{"formula": "Cs4RhO4", "sg": "I4/m", "case": "F substituting for O, 1 in 16", "xc": "r2SCAN", "remark": "not the ground state", "computed widest gap near the Fermi level [eV]": 0.375, "computed gap between filled and empty levels [eV]": 0.375}
{"formula": "YScAl2N4", "sg": "P2/m", "case": "Ti substituting for Sc (Ti_Sc), sublattice concentration 1/4", "xc": "HSE06", "computed widest gap near the Fermi level [eV]": 1.318, "computed gap between filled and empty levels [eV]": 0.000}